DFT results

bare m-ZrO2(-111) surface, Cl atom (in Cl4Si2; bonded to Si; Cl-Si 2.05 Å) of reacted Si2Cl6 (split into Cl4Si2 (on O and Zr) and 2 × Cl (on Zr)), coverage 0.75 per nm²
functional: HSE06 ΔSCF on r2SCAN+rVV10 geometries
remark: not checked against measurements; other products may be lower
core-level Cl 2p3/2 binding-energy shift (relative to Cl bonded to Si in gaseous Si2Cl6): -0.71 eV

Ru(0001) with one hcp-bound O atom per four top-layer Ru atoms (2×2 periodicity), Cl atom (bonded to Ti) of intact adsorbed TiCl4, coverage 0.99 per nm²
functional: RPBE ΔSCF on r2SCAN+rVV10 geometries
remark: not checked against measurements; partly dissociated, with a bond stretched by over 18%; at best metastable, as a reacted form is lower; a bond of the surface opens
core-level Cl 2p3/2 binding-energy shift (relative to Cl bonded to Ti in gaseous TiCl4, after adding the adsorbate-free surface's work function): -3.04 eV

(0001) face of beta-Si3N4 bearing 6.0 NH2 and 6.0 NH species per square nanometre, Cl atom (bonded to Ge; Cl-Ge 2.19 Å; one of 2 alike) of intact adsorbed GeCl4, coverage 0.67 per nm²
functional: HSE06 ΔSCF on r2SCAN+rVV10 geometries
remark: not checked against measurements; a bond of the surface opens
core-level Cl 2p3/2 binding-energy shift (relative to Cl bonded to Ge in gaseous GeCl4): -3.96 eV

bare MgO(100), Cl atom (bonded to Si, and to Mg of the surface; Cl-Si 2.27 Å, Cl-surface Mg 2.55 Å; one of 2 alike) of intact adsorbed Si2Cl6, coverage 0.71 per nm²
functional: HSE06 ΔSCF on r2SCAN+rVV10 geometries
remark: not checked against measurements; a bond of the surface opens
core-level Cl 2p3/2 binding-energy shift (relative to Cl bonded to Si in gaseous Si2Cl6): -3.20 eV

SiO2 (amorphous, 4.1 surface OH per nm²), Cl atom (in Cl2Ta; bonded to Ta) of the adsorbed product of the step O-H* + (O)2TaCl3* → (O)3TaCl2* + HCl (earlier: TaCl5 binds at O-H and loses Cl as HCl, then the grafted group loses Cl as HCl to another O-H), coverage 0.69 per nm²
functional: PBEsol ΔSCF on r2SCAN+rVV10 geometries
remark: not checked against measurements; one small patch, and a learned potential made the glass; the surface is metastable, as it has a lower form; the product may have lower forms
core-level Cl 2p3/2 binding-energy shift (relative to Cl bonded to Ta in gaseous TaCl5, the mean over its unlike such atoms): -0.25 eV

Al2O3 (amorphous, 7.2 surface OH per nm²), Cl atom (bonded to Si; accepting 2 H bonds from O) of intact adsorbed SiH2Cl2, coverage 0.90 per nm²
functional: r2SCAN ΔSCF on r2SCAN+rVV10 geometries
remark: not checked against measurements; one small patch, and a learned potential made the glass; the surface is metastable, as it has a lower form; a bond of the surface opens
core-level Cl 2p3/2 binding-energy shift (relative to Cl bonded to Si in gaseous SiH2Cl2): -2.91 eV
initial-state part of the Cl 2p3/2 shift (relative to Cl bonded to Si in gaseous SiH2Cl2): -1.59 eV
final-state (screening) part of the Cl 2p3/2 shift (relative to Cl bonded to Si in gaseous SiH2Cl2): -1.32 eV

clean a-InGaZnO4 slab, Cl atom (bonded to In, and to Zn of the surface) of intact adsorbed InCl3, coverage 0.86 per nm²
functional: r2SCAN ΔSCF on r2SCAN+rVV10 geometries
remark: not checked against measurements; one small patch, and a learned potential made the glass
core-level Cl 2p3/2 binding-energy shift (relative to Cl bonded to In in gaseous InCl3): -1.17 eV
initial-state part of the Cl 2p3/2 shift (relative to Cl bonded to In in gaseous InCl3): 0.16 eV
final-state (screening) part of the Cl 2p3/2 shift (relative to Cl bonded to In in gaseous InCl3): -1.33 eV

(2×1)-reconstructed Si(100) surface with one Si–NH2 and one Si–H per dimer, all Si–NH2 on the same side of the row, Cl atom (bonded to Si; accepting an H bond from N) of intact adsorbed SiHCl3, coverage 0.85 per nm²
functional: PBEsol ΔSCF on r2SCAN+rVV10 geometries
remark: not checked against measurements
core-level Cl 2p3/2 binding-energy shift (relative to Cl bonded to Si in gaseous SiHCl3): -3.73 eV

bare monoclinic HfO2(001), Cl atom (bonded to 2 Hf of the surface) of reacted SiMe3Cl (split into C3H9Si (on O) and Cl (on Hf)), coverage 0.95 per nm²
functional: r2SCAN ΔSCF on r2SCAN+rVV10 geometries
remark: not checked against measurements; the surface is metastable, as it has a lower form; other products may be lower
core-level Cl 2p3/2 binding-energy shift (relative to Cl bonded to Si in gaseous SiMe3Cl): -0.98 eV
initial-state part of the Cl 2p3/2 shift (relative to Cl bonded to Si in gaseous SiMe3Cl): 0.59 eV
final-state (screening) part of the Cl 2p3/2 shift (relative to Cl bonded to Si in gaseous SiMe3Cl): -1.57 eV

bare RuAl (110) substrate, Cl atom (bonded to Al and 2 Ru of the surface) of reacted SiHCl3 (split into Cl2Si (on Ru), H (on Ru) and Cl (on Al and Ru)), coverage 1.00 per nm²
functional: PBEsol ΔSCF on r2SCAN+rVV10 geometries
remark: not checked against measurements; other products may be lower
core-level Cl 2p3/2 binding-energy shift (relative to Cl bonded to Si in gaseous SiHCl3, after adding the adsorbate-free surface's work function): -2.84 eV

clean Ir(111), Cl atom (in Cl3MoO; bonded to Mo, and to Ir of the surface; Cl-Mo 2.51 Å, Cl-surface Ir 2.40 Å) of reacted MoOCl4 (split into Cl3MoO (on Ir) and Cl (on Ir)), coverage 0.98 per nm²
functional: PBEsol ΔSCF on r2SCAN+rVV10 geometries
remark: not checked against measurements; other products may be lower
core-level Cl 2p3/2 binding-energy shift (relative to Cl bonded to Mo in gaseous MoOCl4, after adding the adsorbate-free surface's work function): -1.85 eV

clean Cu(111), Cl atom (bonded to Al) of intact adsorbed AlCl, coverage 1.14 per nm²
functional: r2SCAN ΔSCF on r2SCAN+rVV10 geometries
remark: not checked against measurements
core-level Cl 2p3/2 binding-energy shift (relative to Cl bonded to Al in gaseous aluminium monochloride, after adding the adsorbate-free surface's work function): -1.53 eV
initial-state part of the Cl 2p3/2 shift (relative to Cl bonded to Al in gaseous aluminium monochloride, after adding the adsorbate-free surface's work function): 0.49 eV
final-state (screening) part of the Cl 2p3/2 shift (relative to Cl bonded to Al in gaseous aluminium monochloride, after adding the adsorbate-free surface's work function): -2.02 eV

bare (010) surface of NiSi (space group Pnma, b < a and b < c), Cl atom (bonded to Ti, and to Si of the surface; one of 2 alike) of intact adsorbed TiCl4, coverage 0.89 per nm²
functional: r2SCAN ΔSCF on r2SCAN+rVV10 geometries
remark: not checked against measurements; the thin slab distorts; the surface is metastable, as it has a lower form; may be in another magnetic state; at best metastable, as a reacted form is lower
core-level Cl 2p3/2 binding-energy shift (relative to Cl bonded to Ti in gaseous TiCl4, after adding the adsorbate-free surface's work function): -2.23 eV
initial-state part of the Cl 2p3/2 shift (relative to Cl bonded to Ti in gaseous TiCl4, after adding the adsorbate-free surface's work function): 0.37 eV
final-state (screening) part of the Cl 2p3/2 shift (relative to Cl bonded to Ti in gaseous TiCl4, after adding the adsorbate-free surface's work function): -2.60 eV

clean Al(111), Cl atom (bonded to Al, and to Al of the surface) of intact adsorbed AlMe2Cl, coverage 0.91 per nm²
functional: RPBE ΔSCF on r2SCAN+rVV10 geometries
remark: not checked against measurements
core-level Cl 2p3/2 binding-energy shift (relative to Cl bonded to Al in gaseous AlMe2Cl, after adding the adsorbate-free surface's work function): -2.09 eV

GaAs(110) with coadsorbed OH and H, one on each first-layer Ga and As atom, respectively, Cl atom (in ClMoO2; bonded to Mo) of the adsorbed product of the step O-H* + MoO2Cl2 → O-MoO2Cl* + HCl, coverage 0.74 per nm²
functional: PBEsol ΔSCF on r2SCAN+rVV10 geometries
remark: not checked against measurements; the surface is metastable, as it has a lower form; the product may have lower forms; less sure, as electrons probably drifted into a level that the hole pulls down
core-level Cl 2p3/2 binding-energy shift (relative to Cl bonded to Mo in gaseous MoO2Cl2): -2.10 eV

clean Mo(110), Cl atom (bonded to Si) of intact adsorbed Si(nPr)Cl3, coverage 0.89 per nm²
functional: PBEsol ΔSCF on r2SCAN+rVV10 geometries
remark: not checked against measurements; at best metastable, as a reacted form is lower; the hole is probably overscreened in this small cell; a charge-transfer final state, so the main line may lie higher
core-level Cl 2p3/2 binding-energy shift (relative to Cl bonded to Si in gaseous Si(nPr)Cl3, after adding the adsorbate-free surface's work function): -0.76 eV

distorted cubic TaN(100) without adsorbates, Cl atom (bonded to Al, and to Ta of the surface; one of 2 alike) of intact adsorbed AlCl3, coverage 0.65 per nm²
functional: r2SCAN ΔSCF on r2SCAN+rVV10 geometries
remark: not checked against measurements; the thin slab distorts; the surface is metastable, as it has a lower form; the slab is probably too thin, so it may be 0.4 eV off
core-level Cl 2p3/2 binding-energy shift (relative to Cl bonded to Al in gaseous AlCl3, after adding the adsorbate-free surface's work function): -2.61 eV
initial-state part of the Cl 2p3/2 shift (relative to Cl bonded to Al in gaseous AlCl3, after adding the adsorbate-free surface's work function): -0.27 eV
final-state (screening) part of the Cl 2p3/2 shift (relative to Cl bonded to Al in gaseous AlCl3, after adding the adsorbate-free surface's work function): -2.34 eV

bare NiAl (110) substrate, Cl atom (bonded to Ta) of intact adsorbed TaCl5, coverage 1.08 per nm²
functional: r2SCAN ΔSCF on r2SCAN+rVV10 geometries
remark: not checked against measurements; a charge-transfer final state, so the main line may lie higher
core-level Cl 2p3/2 binding-energy shift (relative to Cl bonded to Ta in gaseous TaCl5, 2.27 Å from its heavy neighbour, after adding the adsorbate-free surface's work function): -3.77 eV
final-state (screening) part of the Cl 2p3/2 shift (relative to Cl bonded to Ta in gaseous TaCl5, 2.27 Å from its heavy neighbour, after adding the adsorbate-free surface's work function): -2.17 eV

bare W(110), Cl atom (bonded to Mo) of intact adsorbed MoCl5, coverage 0.88 per nm²
functional: RPBE ΔSCF on r2SCAN+rVV10 geometries
remark: not checked against measurements; may be in another magnetic state; at best metastable, as a reacted form is lower; a charge-transfer final state, so the main line may lie higher
core-level Cl 2p3/2 binding-energy shift (relative to Cl bonded to H in gaseous HCl, after adding the adsorbate-free surface's work function): -5.67 eV